DFT results

According to PBEsol, a neutral Ge-on-P antisite in Fr2GeP2 (Ibam) (30-atom cell) has a net spin moment of the cell of 1 μB and a largest spin moment on one atom of 0.254 μB.

At the PBEsol level, Bi substituting for S in K2SCl6 (C2/m) (1 in 4) shows a net spin moment of the cell of 0.975 μB and a largest spin moment on one atom of 0.132 μB.

At the r2SCAN level, the neutral fluorine vacancy in cubic Rb₂VMnF₆ (Fm-3m) (30-site supercell) shows a net spin moment of the cell of 5 μB and a largest spin moment on one atom of 4.594 μB.

At the PBEsol level, a neutral antimony-on-cobalt antisite (7-fold site) in tetragonal Nb₄Co₅Sb₅ (I-4) (28-site supercell) (remark: doubtful: the moment doesn't fit the electron count, so bands are partly filled on this k-mesh) shows a net spin moment of the cell of 0.714 μB and a largest spin moment on one atom of 0.141 μB.